DFT results

At the r²SCAN+U level, Sr10Fe10O29 (Pmmm) (remark: the magnetic order is undecided) shows a magnetic moment of 0.14 μB/atom.
According to HSE, cubic magnesium nickel oxide Mg$_{3}$NiO$_{4}$ (Pm$\bar{3}$m) has a volume of 9.2 Å³/atom.
At the r²SCAN level, orthorhombic scandium germanide Sc$_{3}$Ge$_{7}$ (Cmmm) shows a spread of the superconducting gap over the Fermi surface in r2SCAN, with any correction for spin-orbit coupling of 61 %, a London penetration depth without defects in r2SCAN, with any correction for spin-orbit coupling of 52 nm, a coherence length without defects in r2SCAN, with any correction for spin-orbit coupling of 455 nm, a product of λ and the phonons' mean square energy in r2SCAN, with any correction for spin-orbit coupling of 169 meV² and a logarithmic mean energy of the phonons that couple of 15.0 meV.
According to r²SCAN, tetragonal thorium iridium germanide ThIr$_{2}$Ge$_{2}$ (P4/nmm) has a resistivity at 300 K of 69.0 μΩ cm.